First-principles data

crystal, space group, method, B0 [GPa]
MgSc5O8, F-43m, r²SCAN, 163
trigonal CrNiSb2, "P-3m1, #164", r²SCAN, 90
rhombohedral In3Te, "R-3m, #166", r2SCAN+rVV10, 40
rhombohedral AlFeGeMg3O8, "R3m, #160", r2SCAN+U, 182
rhombohedral Al3CoO6, "R3, #146", r²SCAN, 259
rhombohedral vanadium monoxide, "R-3, #148", r²SCAN, 181
cubic ErHg, "Pm-3m, #221", r²SCAN, 79
tetragonal Cs2NiO2, "I4/mmm, #139", r2SCAN+U, 26